Simulation summary

the product complex of the gas-phase ligand exchange InCl3 + SiH2I2 → InCl2I + SiH2ClI, singlet by PBE0-D3(BJ)//ωB97X-D3(BJ) (remark: not checked against measurements) → ΔH(298 K) relative to separated reactants -80.6 kJ mol⁻¹
Au on Ti's site in amorphous TiB2, mean over sites by RPBE on r²SCAN geometries (remark: not checked against measurements; a learned potential made the glass; other atoms move most in some hops; some hops don't start from their lowest state; some hops end in hardly any well; sites were chosen for an easy hop of the host's atom) → migration barrier into a neighboring Ti vacancy 0.79 eV
tungsten (space group Im-3m, cubic), step kink (step edge ∥ [001]) on the (110) surface, unreconstructed, from vicinal (14 7 -1), kink spacing 11.0 Å, terrace width 6.7 Å, averaged over W atoms with coordination number 8 (cutoff 3.28 Å) by DFT (PBEsol) → outward relaxation perpendicular to the vicinal surface relative to the bulk-terminated position -0.20 Å, mean bond-length relaxation (d − d_bulk)/d_bulk -3.0 %, centre of gravity of the occupied d states referenced to the Fermi energy -2.25 eV
bare amorphous HfO2 substrate, surface Hf atom (bonded to 5 O, and to O of the adsorbate; 1.8 Å below the adsorbate-free surface's top heavy atom) beside reacted acetylacetone (enol) (split into C5H7O2 (on Hf) and H (on O)), coverage = 0.84/nm2 by r²SCAN+rVV10 (remark: one small patch, and a learned potential made the glass; other products may be lower) → minimum Hf–O bond length 2.04 Å, longest Hf–O bond 2.14 Å, surface–adsorbate Hf–O bond length 2.10 Å